Calculated properties

Task: estimate the SevenNet-0 (machine-learned potential) result for Ir3Sr2O8 (R-3m, No. 166).
Answer: volume 14 Å^3/atom